Calculated properties

Q: What does PET-OMat-S (machine-learned potential) give for a neutral aluminum antisite on the iron site in B2 iron monoaluminide (32-atom cell, Fe-rich)?
A: The E$_{f}$ is 1.37 eV.